Calculated properties

According to rev-vdW-DF2, Ru diffusion along the coincidence interface of Cu(111) with two sheets of graphene (matched at 12:13 surface cells, rotated by 16.1°, graphene strained by -1.5% and -1.5%) (remark: the same calculation in r2SCAN missed its lab check; an idealized interface) has a migration energy of the substitutional ruthenium–copper vacancy complex along [-101] of 1.11 eV, a migration energy of the substitutional ruthenium–copper vacancy complex along [1-21] of 1.11 eV, a Ru interstitial/interstitialcy migration energy, [-101] direction of 1.16 eV and a Ru interstitial/interstitialcy migration energy, [1-21] direction of 1.16 eV.

At the RPBE level, interstitial C at the coincidence interface of B20 CoSi(001) with O-terminated α-quartz SiO2(0001) (one solute atom per 1.54 nm², matched at 8:7 surface cells, rotated by 0°, SiO2 strained by 2.9% and 1.8%) (remark: the same calculation in r2SCAN missed its lab check; an idealized interface, with no sites tried inside the SiO2; the partner has distorted; the host has moments that may be an artifact; the interface was relaxed in a higher electronic state; the fracture surfaces are metastable; the conductor would break within itself first; the bare oxygen-rich face may have a lower form) shows a Rice-Wang strengthening energy per solute atom (positive = strengthening, negative = embrittling), solute remaining on the CoSi surface of -0.39 eV.